compound, symmetry, case, method, remark, E_vac − E_CBM [eV], measured
ordered MoS1.5Se0.5, Pmn2_1, "sheet, 2 layers", HSE06@PBE, doubtful, 4.24, -
InGaS2, -, sheet, PBEsol, doubtful, 4.55, -
In2GaAsP2, Cc, "(010) surface, 18.5 Å film", LDA, -, 4.50, -
TiPtSe2Te2, -, sheet, HSE06, doubtful, 4.41, -
MgZnNF, P-6m2, "(11-20) face, 5.3 Å film", PW91, -, 3.26, -
Cd2AsBr, P3m1, "(11-20) face, 6.2 Å film", PBE, -, 4.65, -
ordered AlP0.5Sb0.5, P3m1, "(11-20) face, 14.3 Å film", HSE06@PBE, -, 3.74, -
boron nitride (BN), P-6m2, "sheet, 2 layers", rev-vdW-DF2, "doubtful: differences from other cells or methods may come from unequal k-meshes, smearings or other settings", 1.66, "BN (cubic, F-43m): electron affinity = -0.3 eV"
Hg2GeO4, Fddd, "sheet, 2 layers", optB88-vdW, -, 4.29, -
ordered Hf0.5Ti0.5O2, -, "(100) film, about 8 Å thick, with Se for the outermost O", r2SCAN, -, 4.35, -
BeZn2S2Se, Imm2, "(010) face, 22.2 Å film", PBE0@PBE, -, 2.49, -
Pb2SSe, P4/nmm, "(100) surface, 6.4 Å film", WC, -, 3.76, -